First-principles data

| crystal | symmetry | case | theory | remark | result |
|---|---|---|---|---|---|
| a-InGaZnO (In:Ga:Zn = 1:1:4) | - | O atom (bonded to 1 In and 3 Zn; 3.03 Å from the defect) at an O vacancy with one H 3.6 Å away (charge -1; as H on metal; the missing O was bonded to 2 In and 2 Zn; the metals nearest to the vacant site are In at 1.8 Å, In at 2.1 Å, Zn at 2.3 Å, Zn at 2.4 Å and In at 3.5 Å) | LAK on r²SCAN geometries | such values missed their lab check; a learned potential made the glass; it may ionize in a larger cell; metals trap two of the electrons, and in HSE06 such forms are almost never as stable as charge +1; the sign means little, as η is near 1 | ¹⁷O quadrupole coupling constant (C_Q) -1.79 MHz |
| monolayer of SnS-type Ge2STe whose upper sublayer holds Ge and S and whose lower sublayer holds Ge and Te | - | in a form that is relaxed from a start with the two planes slid opposite ways, and the metals close together between the chalcogens, on the polar form's lattice | PBEsol | not checked against measurements; the gap closes away from the polar form, so it's sensitive to the k-mesh | ΔE vs. the polar structure -47.53 meV per 4-atom cell |
| amorphous SiO2 with one OH group to six Si (modelled as Si36O75H6) | - | reaction Si-OH + H2S → Si-SH + H2O of one molecule with one Si-OH bond, mean over 3 typical bonds | r²SCAN+rVV10 | this method missed its lab check on reaction energies; the glass is a bond-switching model | reaction energy E_rxn (w.r.t. the isolated molecule and bare glass, by-product outgassed, negative if downhill) 0.72 eV |
| 4H-SiC | P63mc | Ti on Si's site next to interstitial O, 4H polytype, charge -1, spin 1/2, on the quasi-cubic site of Si, about Cs symmetry, nucleus: Si with 4 C at 1.84 to 1.92 Å, 2.96 Å from the atom with the most spin | DD-PBE0 on HSE06 geometries | this charge is never the stable one; sensitive to the k-mesh | atomic spin population (Voronoi partitioning) 0.062 electrons |
| w-AlN | - | yttrium dopant on an aluminum site, charge +1, spin 1/2, about Cs symmetry, nucleus: N with 3 Al at 1.85 to 1.88 Å and 1 Y at 2.14 Å, 3.68 Å from the atom with the most spin, mean of 2 alike | r²SCAN on HSE06 geometries | in a test radical the isotropic part was over 25% off the all-electron value | isotropic part of the nitrogen-14 hyperfine tensor 1.84 MHz; axial part b of the ¹⁴N hyperfine interaction (A∥ = a_iso + 2b) 2.07 MHz |
| fourth transition state (TS4) of H3PO4 attack on the Zr-O bond of the ZrO2 model cluster Zr(OH)3-OZr(OH)3 in water | - | no further explicit waters, etchant at 1 mol/L, a path on which the metal first binds the new group; at this point: Zr-O forms | B3LYP-D4/C-PCM | - | Zr–O(leaving group) distance 2.088 Å; unsigned wavenumber of the imaginary mode 65 cm^-1; d(Zr–O) of the forming bond 3.175 Å; angle between the incoming and leaving groups at the reaction center 75 degrees |
| the reaction SiH3Cl* → SiH2Cl* + H* on Si-terminated MnP-type RhSi(011) (axes b < a < c) precovered with 4.4 PF3 per nm² | - | 1.58 nm² cell | rev-vdW-DF2 | this method missed its lab check on clean surfaces' barriers; any barrier to entering the layer is left out | apparent activation barrier, referenced to the gas-phase reactant -0.13 eV |
| sinoite (Si2ON2) | - | chlorine dopant on a nitrogen site | DD-RSH-CAM | a charge may not be stable; the carriers may be the host's own; the host's gap may be too wide | (-2/-3) charge transition level above the VBM 8.11 eV; (-2/-3) charge transition level below the CBM 0.02 eV |
| rutile GeO2 | P4_2/mnm | complex formed by an oxygen monovacancy and an antimony dopant on a germanium site, energetically preferred configuration in each charge state | DD-r²SCAN | not checked against measurements | P_min (q = +1, EF at VBM), lowest principal value of the elastic dipole tensor Pij (P > 0 for expansion) 3.7 eV; elastic dipole tensor, middle principal component, q = +1, EF at VBM, positive if the defect expands the lattice 11.2 eV; largest principal elastic dipole component, q = +1, Fermi level referenced to and set at the VBM (positive sign for lattice dilation) 17.7 eV |
| Si0.5Ge0.5(100) surface with OH bound to the Si atom and H to the Ge atom of each dimer, on alternating sides of the row | - | surface O atom (bonded to Si, and to Ti of the adsorbate; level with the adsorbate-free surface's top heavy atom) beside the adsorbed product of the step O-H* + TiCl4 → O-TiCl3* + HCl, surface concentration Γ = 0.82 nm⁻² | r²SCAN on r²SCAN+rVV10 geometries | one random arrangement of the alloy; the product may have lower forms | Bader effective charge of oxygen in the ground state -1.32 e |
| isolated slab with 6 metal-atom layers built from bulk P21/c ZrO2 in the (-111) orientation | - | clean surfaces, 2 Gd substituting for Zr and 1 O vacancy per 44 Å² cell, dopants in the subsurface (second) cation layer | r²SCAN+rVV10 | not checked against measurements; includes a move of the O vacancy to the surface | dopant solution energy (bixbyite Gd2O3 consumed, monoclinic ZrO2 formed) 0.127 eV per Gd; change in vacuum-level offset upon doping (face nearer the dopants minus far face) -0.33 eV |
| HCOOH* → COOH* + H* on Mo(321) precovered with 3.0 (CH3)3CN/nm² | - | slab cell with a surface area of 1.67 nm² | rev-vdW-DF2 | this method missed its lab check on clean surfaces' barriers; the layer has a lower arrangement that the search missed; counts from the reactant's rearranged layer; the search may have missed a lower arrangement of the layer; any barrier to entering the layer is left out | apparent activation barrier, referenced to the gas-phase reactant -1.26 eV |
| alpha-cristobalite SiO2 (101) surface, single silanol coverage 4.9 /nm² | - | reaction O-ZnMe* + O3 → O-Zn(OOOMe)* (oxidant's insertion; following O-H* + ZnMe2 → O-ZnMe* + CH4; the grafted Zn is bonded to one O of the surface), in-plane supercell area 1.63 nm² | ωB97M-V//r²SCAN+rVV10 | not checked against measurements; a spin crossing wasn't calculated; one determinant describes ozone poorly | apparent activation energy (TS relative to the separated reactants) -0.50 eV; reverse reaction barrier 2.45 eV |
| rock salt Zn0.67Mg0.33O with S on 8.33% of the anion sites | - | zero external stress, random alloy modelled by one Zn32Mg16O44S4 SQS | LDA | the same calculation in r2SCAN+rVV10 missed its lab check | total energy relative to the wurtzite structure 133.8 meV per formula unit |
| amorphous In-Ga-Zn oxide (In:Ga:Zn = 10:1:1) | - | O atom (bonded to 4 In at 2.09 to 2.27 Å), defect-free, quenched sample 7 | r2SCAN | such values missed their lab check; a learned potential made the glass | ¹⁷O quadrupole coupling constant (C_Q) 2.58 MHz; quadrupolar asymmetry 0.56 |
| Ta | Im-3m | Ag randomly substituted for Ta, defect-to-lattice-site ratio 6.0:100 | LDA on PBEsol geometries | - | Fermi-level DOS per atom 1.1 states/(eV atom) |